Computed values

polar orthorhombic (Pca21) Hf0.5Zr0.5O2 with Y on 3.12% of the cation sites and F on 1.56% of the anion sites, stress-free, one quasi-random Zr16Hf15YO63F cell, uniform polarization reversal through the tetragonal structure by r2SCAN+rVV10 → average anion displacement relative to the cations 0.568 Å, effective charge per anion over the polarisation reversal path -1.92 e
(Zn, Zr) co-doped layered hexagonal GaN with 16.7% Zn and 16.7% Zr on the cation sites, layers held flat, clamped to the wurtzite phase's (0001) plane at +2% biaxial strain, one quasi-random Ga32Zn8Zr8N48 cell by r2SCAN+rVV10 → ECN of Ga 3.3, average first-shell bond length of Ga 1.913 Å, ECN of Zn 3.2, average first-shell bond length of Zn 1.977 Å, ECN of Zr 4.2, average first-shell bond length of Zr 2.076 Å
4H-SiC(000-1), with one F on each top C atom, etch step F(g) → F (on its neighbour Si), with the surface's C-Si parted (the first reaction of F• near the C-Si back bond of (*Si)3CF), 0.98 nm² cell by transition-state theory on HSE06-D3(BJ)//r2SCAN+rVV10 (remark: this method missed its lab check on barriers; another bond may react more easily; on the hexagonally stacked one of this polytype's two terraces; semilocal DFT tends to lower or remove radicals' barriers) → log10 of the rate per vacant site in s⁻¹ for barrier crossing from the gas phase, 1 Torr and 25 °C 1.4, log10 of the rate per vacant site in s⁻¹ for barrier crossing from the gas phase, 1 Torr and 250 °C 2.6, log10 of the rate per vacant site in s⁻¹ for barrier crossing from the gas phase, 1 Torr and 600 °C 3.4
Mo(N(CH3)2)4 adsorbed on Mo(110) precovered with 9.1 CO per nm², 1.75 nm² cell by optB88-vdW//rev-vdW-DF2 (remark: the same calculation in rev-vdW-DF2 missed its lab check on clean surfaces; an adsorbed state may be short-lived; it binds differently on the clean surface) → coverage-induced change in adsorption energy from the clean surface (positive if weaker) 0.95 eV
bare Ru(0001) surface, band of the antisymmetric deformation of CH3 bonded to Ru and Si (mixed with the antisymmetric deformation of CH3 bonded to Si; the higher in wavenumber of 2 such; 2 modes per cell) at the reacting site before the step SiMe3* → SiMe2* + Me* (earlier: SiMe3(NMe2) dissociates at its bond to NMe2), 1.0 nm² cell by rev-vdW-DF2 (remark: such values missed their lab check in r2SCAN+rVV10) → harmonic band position averaged over modes with intensities as weights 1388 cm-1
rhombohedral AlLaO3 (R-3c, no. 167), Mg_Al–N_O pair, charge +2, C1 symmetry by HSE06 at r2SCAN's lattice → ⟨d(N–O)⟩ over 2 O neighbors of the defect N 1.455 Å
the reactant complex of the gas-phase protolysis SiH2I2 + HN(CH3)2 → SiHI2N(CH3)2 + H2, singlet by r2SCAN-D4//ωB97X-D3(BJ) (remark: not checked against measurements) → enthalpy change from the free reactants at 298 K -33.3 kJ/mol
bilayer CdI2 in the antiparallel AbC CbA configuration, sites lettered from the bottom, anions in capitals by optB86b-vdW (remark: not checked against measurements; sensitive to the choice of valence shells) → energy difference relative to the AbC AcB stacking configuration 81.47 meV per unit cell, distance from the top atomic plane of the lower layer to the bottom atomic plane of the upper layer 4.137 Å
2H-AlN, Be_Al–Mg_Al pair, charge 0, spin 1, about C1 symmetry, nucleus: Al with 4 N at 1.83 to 1.89 Å, 1.89 Å from the atom with the most spin by DD-PBE0 on HSE06 geometries → Voronoi atomic spin population ρ -0.002 electrons
CCH2CHCC* + O* → CCHCHCC* + OH* step on the (100) surface of Ir by optB88-vdW//rev-vdW-DF2 (remark: the same calculation in rev-vdW-DF2 missed its lab check) → energy barrier measured from the isolated adsorbed reactants 1.26 eV
Si(111) with every top Si atom bearing a single Cl, etch step Cl(g) → Cl (on the site's own Si), with the surface's Si-Si and Si-Si (the named bond) parted, and Si-Cl formed (the first reaction of Cl• near the Si-Si back bond of (*Si)2SiCl2; once the site has reacted with 1 Cl2), 1.15 nm² cell by RPBE//r2SCAN+rVV10 (remark: r2SCAN+rVV10 missed its lab check on barriers; an adsorbed atom starts beneath the surface; another bond may react more easily; includes the strain of a crowded layer; its electronic state is in doubt; semilocal DFT tends to lower or remove radicals' barriers) → barrier height for the reverse reaction 3.21 eV
Ge4SeS3 (P-1), C on Ge's site, an ordered alloy, on the 2i site with 2 S + 1 Se neighbours at a mean 2.47 Å by DD-RSH-CAM (remark: a charge may not be stable) → minimum stable charge q_min -2 e